{"compound": "gas-phase reaction Al(acac)3 + NH3 → Al(NH2)(acac)2 + Hacac", "system": "acac: acetylacetonato", "method": "transition-state theory on ωB97M(2)//ωB97M-V", "remark": "not checked against measurements; the barrier from the reactants' complex may be much higher", "lg(k′/s⁻¹) at 200 °C and 100 Pa coreactant partial pressure, pseudo-first-order": -12.5, "lg(k′/s⁻¹) at 300 °C and 100 Pa coreactant partial pressure, pseudo-first-order": -9.8, "lg(k′/s⁻¹) at 400 °C and 100 Pa coreactant partial pressure, pseudo-first-order": -8.0}
{"compound": "gas-phase reaction Ru(EtCp)(dmpd) + HF → Ru(EtCp)F + Hdmpd", "system": "dmpd: 2,4-dimethylpentadienyl", "method": "transition-state theory on CCSD(T)//PBE0-D3(BJ)", "remark": "not checked against measurements; the saddle lies below the separated products; the barrier from the reactants' complex may be much higher", "lg(k′/s⁻¹) at 200 °C and 100 Pa coreactant partial pressure, pseudo-first-order": -9.2, "lg(k′/s⁻¹) at 300 °C and 100 Pa coreactant partial pressure, pseudo-first-order": -5.7, "lg(k′/s⁻¹) at 400 °C and 100 Pa coreactant partial pressure, pseudo-first-order": -4.5}
{"compound": "gas-phase reaction WOF4 + SiH4 → W(O)HF3 + SiH3F", "method": "transition-state theory on ωB97M(2)//PBE0-D3(BJ)", "remark": "not checked against measurements", "lg(k′/s⁻¹) at 200 °C and 100 Pa coreactant partial pressure, pseudo-first-order": -7.8, "lg(k′/s⁻¹) at 300 °C and 100 Pa coreactant partial pressure, pseudo-first-order": -5.9, "lg(k′/s⁻¹) at 400 °C and 100 Pa coreactant partial pressure, pseudo-first-order": -4.6}
{"compound": "gas-phase reaction TiCl4 + HF → TiFCl3 + HCl", "method": "transition-state theory on CCSD(T)//PBE0-D3(BJ)", "remark": "not checked against measurements; the barrier from the reactants' complex may be much higher", "lg(k′/s⁻¹) at 200 °C and 100 Pa coreactant partial pressure, pseudo-first-order": -1.1, "lg(k′/s⁻¹) at 300 °C and 100 Pa coreactant partial pressure, pseudo-first-order": -0.3, "lg(k′/s⁻¹) at 400 °C and 100 Pa coreactant partial pressure, pseudo-first-order": 0.3}
{"compound": "gas-phase reaction B(OEt)3 + H2S → B(OEt)2(SH) + EtOH", "method": "transition-state theory on r2SCAN-D4//PBE0-D3(BJ)", "remark": "not checked against measurements; the barrier from the reactants' complex may be much higher", "lg(k′/s⁻¹) at 200 °C and 100 Pa coreactant partial pressure, pseudo-first-order": -8.7, "lg(k′/s⁻¹) at 300 °C and 100 Pa coreactant partial pressure, pseudo-first-order": -6.8, "lg(k′/s⁻¹) at 400 °C and 100 Pa coreactant partial pressure, pseudo-first-order": -5.4}
{"compound": "gas-phase reaction P(NMe2)3 + HF → PF(NMe2)2 + HNMe2", "method": "transition-state theory on ωB97M(2)//PBE0-D3(BJ)", "remark": "not checked against measurements; the barrier from the reactants' complex may be much higher", "lg(k′/s⁻¹) at 200 °C and 100 Pa coreactant partial pressure, pseudo-first-order": -4.9, "lg(k′/s⁻¹) at 300 °C and 100 Pa coreactant partial pressure, pseudo-first-order": -3.6, "lg(k′/s⁻¹) at 400 °C and 100 Pa coreactant partial pressure, pseudo-first-order": -2.7}
{"compound": "gas-phase reaction ScCl3 + H2O → ScCl2(OH) + HCl", "method": "transition-state theory on ωB97M-V", "remark": "not checked against measurements; the saddle lies below the separated products; the reactants first form a complex; a lower saddle may have been missed; the barrier from the reactants' complex may be much higher", "lg(k′/s⁻¹) at 200 °C and 100 Pa coreactant partial pressure, pseudo-first-order": 5.0, "lg(k′/s⁻¹) at 300 °C and 100 Pa coreactant partial pressure, pseudo-first-order": 5.5, "lg(k′/s⁻¹) at 400 °C and 100 Pa coreactant partial pressure, pseudo-first-order": 5.5}
{"compound": "gas-phase reaction Sb(SiMe3)3 + H2O → Sb(SiMe3)2(OH) + SiHMe3", "method": "transition-state theory on r2SCAN-D4//PBE0-D3(BJ)", "remark": "not checked against measurements; the barrier from the reactants' complex may be much higher", "lg(k′/s⁻¹) at 200 °C and 100 Pa coreactant partial pressure, pseudo-first-order": -19.5, "lg(k′/s⁻¹) at 300 °C and 100 Pa coreactant partial pressure, pseudo-first-order": -15.5, "lg(k′/s⁻¹) at 400 °C and 100 Pa coreactant partial pressure, pseudo-first-order": -12.8}
{"compound": "gas-phase reaction AlHMe2 + HF → AlHMeF + CH4", "method": "transition-state theory on ωB97M-V//PBE0-D3(BJ)", "remark": "not checked against measurements; the reactants first form a complex; the barrier from the reactants' complex may be much higher", "lg(k′/s⁻¹) at 200 °C and 100 Pa coreactant partial pressure, pseudo-first-order": 5.6, "lg(k′/s⁻¹) at 300 °C and 100 Pa coreactant partial pressure, pseudo-first-order": 5.2, "lg(k′/s⁻¹) at 400 °C and 100 Pa coreactant partial pressure, pseudo-first-order": 4.9}
{"compound": "gas-phase reaction Ga(acac) + H2O → Ga(OH) + Hacac", "system": "acac: acetylacetonato", "method": "transition-state theory on ωB97M-V", "remark": "not checked against measurements; the saddle lies below the separated products; the barrier from the reactants' complex may be much higher", "lg(k′/s⁻¹) at 200 °C and 100 Pa coreactant partial pressure, pseudo-first-order": 0.9, "lg(k′/s⁻¹) at 300 °C and 100 Pa coreactant partial pressure, pseudo-first-order": 1.2, "lg(k′/s⁻¹) at 400 °C and 100 Pa coreactant partial pressure, pseudo-first-order": 1.4}
{"compound": "the gas-phase reaction MoCl4(NCMe)2 + H2 → MoHCl3(NCMe)2 + HCl", "system": "NCMe: acetonitrile", "method": "transition-state theory on ωB97M-V//PBE0-D3(BJ)", "remark": "not checked against measurements; oxidative addition wasn't searched", "lg(k′/s⁻¹) at 200 °C and 100 Pa coreactant partial pressure, pseudo-first-order": -10.8, "lg(k′/s⁻¹) at 300 °C and 100 Pa coreactant partial pressure, pseudo-first-order": -8.3, "lg(k′/s⁻¹) at 400 °C and 100 Pa coreactant partial pressure, pseudo-first-order": -6.5}
{"compound": "gas-phase reaction SbBr3 + NH3 → SbBr2(NH2) + HBr", "method": "transition-state theory on ωB97M-V", "remark": "not checked against measurements; the saddle lies below the separated products; the barrier from the reactants' complex may be much higher", "lg(k′/s⁻¹) at 200 °C and 100 Pa coreactant partial pressure, pseudo-first-order": -3.3, "lg(k′/s⁻¹) at 300 °C and 100 Pa coreactant partial pressure, pseudo-first-order": -2.2, "lg(k′/s⁻¹) at 400 °C and 100 Pa coreactant partial pressure, pseudo-first-order": -1.4}
{"compound": "the gas-phase reaction WBr4 + H2 → WHBr3 + HBr", "method": "transition-state theory on ωB97M(2)//ωB97M-V", "remark": "not checked against measurements; oxidative addition wasn't searched", "lg(k′/s⁻¹) at 200 °C and 100 Pa coreactant partial pressure, pseudo-first-order": -8.1, "lg(k′/s⁻¹) at 300 °C and 100 Pa coreactant partial pressure, pseudo-first-order": -5.8, "lg(k′/s⁻¹) at 400 °C and 100 Pa coreactant partial pressure, pseudo-first-order": -4.2}
{"compound": "the gas-phase reaction TiF4 + NH3 → TiF3(NH2) + HF", "method": "transition-state theory on ωB97M-V//PBE0-D3(BJ)", "remark": "not checked against measurements; the saddle lies below the separated products; the barrier from the reactants' complex may be much higher", "lg(k′/s⁻¹) at 200 °C and 100 Pa coreactant partial pressure, pseudo-first-order": -5.3, "lg(k′/s⁻¹) at 300 °C and 100 Pa coreactant partial pressure, pseudo-first-order": -3.7, "lg(k′/s⁻¹) at 400 °C and 100 Pa coreactant partial pressure, pseudo-first-order": -2.7}
{"compound": "gas-phase reaction Al(NMe2)3 + H2O → Al(NMe2)2(OH) + HNMe2", "method": "transition-state theory on ωB97M-V//PBE0-D3(BJ)", "remark": "not checked against measurements; the saddle lies below the separated products; the reactants first form a complex; the barrier from the reactants' complex may be much higher", "lg(k′/s⁻¹) at 300 °C and 100 Pa coreactant partial pressure, pseudo-first-order": 6.9, "lg(k′/s⁻¹) at 400 °C and 100 Pa coreactant partial pressure, pseudo-first-order": 6.3}
{"compound": "gas-phase reaction Ru(EtCp)(dmpd) + H2 → Ru(dmpd)H + EtCpH", "system": "dmpd: 2,4-dimethylpentadienyl", "method": "transition-state theory on r2SCAN-D4//PBE0-D3(BJ)", "remark": "not checked against measurements; the saddle lies below the separated products; oxidative addition wasn't searched", "lg(k′/s⁻¹) at 200 °C and 100 Pa coreactant partial pressure, pseudo-first-order": -20.4, "lg(k′/s⁻¹) at 300 °C and 100 Pa coreactant partial pressure, pseudo-first-order": -15.0, "lg(k′/s⁻¹) at 400 °C and 100 Pa coreactant partial pressure, pseudo-first-order": -11.2}
{"compound": "gas-phase reaction MoO2(iPr-amd)2 + H2 → MoO2H(iPr-amd) + HiPr-amd", "system": "iPr-amd: N,N'-diisopropylacetamidinato", "method": "transition-state theory on ωB97M(2)//PBE0-D3(BJ)", "remark": "not checked against measurements", "lg(k′/s⁻¹) at 200 °C and 100 Pa coreactant partial pressure, pseudo-first-order": -12.5, "lg(k′/s⁻¹) at 300 °C and 100 Pa coreactant partial pressure, pseudo-first-order": -9.8, "lg(k′/s⁻¹) at 400 °C and 100 Pa coreactant partial pressure, pseudo-first-order": -7.8}
{"compound": "gas-phase reaction WOCl4 + SiH4 → W(O)HCl3 + SiH3Cl", "method": "transition-state theory on CCSD(T)//PBE0-D3(BJ)", "remark": "not checked against measurements", "lg(k′/s⁻¹) at 200 °C and 100 Pa coreactant partial pressure, pseudo-first-order": -6.0, "lg(k′/s⁻¹) at 300 °C and 100 Pa coreactant partial pressure, pseudo-first-order": -4.4, "lg(k′/s⁻¹) at 400 °C and 100 Pa coreactant partial pressure, pseudo-first-order": -3.3}
{"compound": "gas-phase reaction AsH2(tBu) + NH3 → AsH2(NH2) + isobutane", "method": "transition-state theory on ωB97M-V//PBE0-D3(BJ)", "remark": "not checked against measurements; the barrier from the reactants' complex may be much higher", "lg(k′/s⁻¹) at 200 °C and 100 Pa coreactant partial pressure, pseudo-first-order": -27.3, "lg(k′/s⁻¹) at 300 °C and 100 Pa coreactant partial pressure, pseudo-first-order": -22.0, "lg(k′/s⁻¹) at 400 °C and 100 Pa coreactant partial pressure, pseudo-first-order": -18.4}
{"compound": "gas-phase reaction InH3 + NH3 → InH2(NH2) + H2", "method": "transition-state theory on ωB97M(2)//PBE0-D3(BJ)", "remark": "not checked against measurements; the barrier from the reactants' complex may be much higher", "lg(k′/s⁻¹) at 200 °C and 100 Pa coreactant partial pressure, pseudo-first-order": -5.1, "lg(k′/s⁻¹) at 300 °C and 100 Pa coreactant partial pressure, pseudo-first-order": -3.6, "lg(k′/s⁻¹) at 400 °C and 100 Pa coreactant partial pressure, pseudo-first-order": -2.5}
{"compound": "gas-phase reaction MoF6 + SiH4 → MoHF5 + SiH3F", "method": "transition-state theory on ωB97M-V//PBE0-D3(BJ)", "remark": "not checked against measurements", "lg(k′/s⁻¹) at 200 °C and 100 Pa coreactant partial pressure, pseudo-first-order": -7.3, "lg(k′/s⁻¹) at 300 °C and 100 Pa coreactant partial pressure, pseudo-first-order": -5.5, "lg(k′/s⁻¹) at 400 °C and 100 Pa coreactant partial pressure, pseudo-first-order": -4.2}
{"compound": "gas-phase reaction AlMe2(OiPr) + HF → AlMeF(OiPr) + CH4", "method": "transition-state theory on ωB97M(2)//PBE0-D3(BJ)", "remark": "not checked against measurements; the reactants first form a complex; the barrier from the reactants' complex may be much higher", "lg(k′/s⁻¹) at 200 °C and 100 Pa coreactant partial pressure, pseudo-first-order": 3.9, "lg(k′/s⁻¹) at 300 °C and 100 Pa coreactant partial pressure, pseudo-first-order": 3.6, "lg(k′/s⁻¹) at 400 °C and 100 Pa coreactant partial pressure, pseudo-first-order": 3.5}
{"compound": "gas-phase reaction W(OiPr)6 + NH3 → W(NH2)(OiPr)5 + iPrOH", "method": "transition-state theory on ωB97M-V//PBE0-D3(BJ)", "remark": "not checked against measurements; the barrier from the reactants' complex may be much higher", "lg(k′/s⁻¹) at 200 °C and 100 Pa coreactant partial pressure, pseudo-first-order": -11.5, "lg(k′/s⁻¹) at 300 °C and 100 Pa coreactant partial pressure, pseudo-first-order": -9.1, "lg(k′/s⁻¹) at 400 °C and 100 Pa coreactant partial pressure, pseudo-first-order": -7.4}
{"compound": "the gas-phase reaction MoH6 + NH3 → MoH5(NH2) + H2", "method": "transition-state theory on CCSD(T)//PBE0-D3(BJ)", "remark": "not checked against measurements; the reactants first form a complex; the barrier from the reactants' complex may be much higher", "lg(k′/s⁻¹) at 200 °C and 100 Pa coreactant partial pressure, pseudo-first-order": 6.0, "lg(k′/s⁻¹) at 300 °C and 100 Pa coreactant partial pressure, pseudo-first-order": 5.6, "lg(k′/s⁻¹) at 400 °C and 100 Pa coreactant partial pressure, pseudo-first-order": 5.3}
{"compound": "gas-phase reaction SnCl4 + H2S → SnCl3(SH) + HCl", "method": "transition-state theory on PBE0-D3(BJ)", "remark": "not checked against measurements; the barrier from the reactants' complex may be much higher", "lg(k′/s⁻¹) at 200 °C and 100 Pa coreactant partial pressure, pseudo-first-order": -3.2, "lg(k′/s⁻¹) at 300 °C and 100 Pa coreactant partial pressure, pseudo-first-order": -2.1, "lg(k′/s⁻¹) at 400 °C and 100 Pa coreactant partial pressure, pseudo-first-order": -1.3}
{"compound": "gas-phase reaction Rh(hfac)(chd) + H2 → RhH(chd) + Hhfac", "system": "chd: 1,3-cyclohexadiene, hfac: hexafluoroacetylacetonato", "method": "transition-state theory on ωB97M(2)//PBE0-D3(BJ)", "remark": "not checked against measurements; the saddle lies below the separated products; oxidative addition wasn't searched", "lg(k′/s⁻¹) at 200 °C and 100 Pa coreactant partial pressure, pseudo-first-order": -12.8, "lg(k′/s⁻¹) at 300 °C and 100 Pa coreactant partial pressure, pseudo-first-order": -8.6, "lg(k′/s⁻¹) at 400 °C and 100 Pa coreactant partial pressure, pseudo-first-order": -5.7}
{"compound": "the gas-phase reaction RuCp(allyl)(CO) + NH3 → RuCp(NH2)(CO) + propene", "method": "transition-state theory on ωB97M-V//PBE0-D3(BJ)", "remark": "not checked against measurements; the barrier from the reactants' complex may be much higher", "lg(k′/s⁻¹) at 200 °C and 100 Pa coreactant partial pressure, pseudo-first-order": -9.8, "lg(k′/s⁻¹) at 300 °C and 100 Pa coreactant partial pressure, pseudo-first-order": -7.6, "lg(k′/s⁻¹) at 400 °C and 100 Pa coreactant partial pressure, pseudo-first-order": -6.1}
{"compound": "gas-phase reaction MoCp2H2 + H2 → MoCpH3 + CpH", "method": "transition-state theory on ωB97M-V//PBE0-D3(BJ)", "remark": "not checked against measurements; the saddle lies below the separated products; unsure, as CCSD(T) disagrees; a ground state's spin is unsure; the products need a change of spin; oxidative addition wasn't searched", "lg(k′/s⁻¹) at 200 °C and 100 Pa coreactant partial pressure, pseudo-first-order": -22.8, "lg(k′/s⁻¹) at 300 °C and 100 Pa coreactant partial pressure, pseudo-first-order": -16.7, "lg(k′/s⁻¹) at 400 °C and 100 Pa coreactant partial pressure, pseudo-first-order": -13.3}
{"compound": "gas-phase reaction As(NEt2)3 + H2O → As(NEt2)2(OH) + HNEt2", "method": "transition-state theory on r2SCAN-D4//PBE0-D3(BJ)", "remark": "not checked against measurements; the barrier from the reactants' complex may be much higher", "lg(k′/s⁻¹) at 200 °C and 100 Pa coreactant partial pressure, pseudo-first-order": -4.5, "lg(k′/s⁻¹) at 300 °C and 100 Pa coreactant partial pressure, pseudo-first-order": -3.4, "lg(k′/s⁻¹) at 400 °C and 100 Pa coreactant partial pressure, pseudo-first-order": -2.6}
{"compound": "gas-phase reaction PMe3 + H2O → PMe2(OH) + CH4", "method": "transition-state theory on PBE0-D3(BJ)", "remark": "not checked against measurements; the barrier from the reactants' complex may be much higher", "lg(k′/s⁻¹) at 200 °C and 100 Pa coreactant partial pressure, pseudo-first-order": -28.8, "lg(k′/s⁻¹) at 300 °C and 100 Pa coreactant partial pressure, pseudo-first-order": -23.2, "lg(k′/s⁻¹) at 400 °C and 100 Pa coreactant partial pressure, pseudo-first-order": -19.2}
{"compound": "gas-phase reaction Te(tBu)2 + NH3 → Te(tBu)(NH2) + isobutane", "method": "transition-state theory on ωB97M-V//PBE0-D3(BJ)", "remark": "not checked against measurements; the barrier from the reactants' complex may be much higher", "lg(k′/s⁻¹) at 200 °C and 100 Pa coreactant partial pressure, pseudo-first-order": -24.2, "lg(k′/s⁻¹) at 300 °C and 100 Pa coreactant partial pressure, pseudo-first-order": -19.5, "lg(k′/s⁻¹) at 400 °C and 100 Pa coreactant partial pressure, pseudo-first-order": -16.2}
{"compound": "gas-phase reaction Al(OEt)3 + H2O → Al(OH)(OEt)2 + EtOH", "method": "transition-state theory on r2SCAN-D4//PBE0-D3(BJ)", "remark": "not checked against measurements; the saddle lies below the separated products; the reactants first form a complex; the barrier from the reactants' complex may be much higher; at the collision or kT/h limit", "lg(k′/s⁻¹) at 400 °C and 100 Pa coreactant partial pressure, pseudo-first-order": 6.9}